PBEsol on HSE06 geometries gives Sc at the Hf position in polar orthorhombic hafnium oxide [Pca2₁] (charge +1, spin 1, about C1 symmetry, nucleus: O with 1 Sc at 2.15 Å and 2 Hf at 2.23 to 2.25 Å, with the most spin, mean of 2 alike) (remark: a lower, rearranged state exists; the electron may be partly the host's own) an isotropic ¹⁷O hyperfine coupling a of -11.1 MHz, an axial ¹⁷O hyperfine coupling b (A∥ = a + 2b) of -39.7 MHz, a quadrupole coupling eQVzz/h of ¹⁷O of -8.00 MHz and a net spin on the atom (in its Voronoi cell) of 0.554 electrons.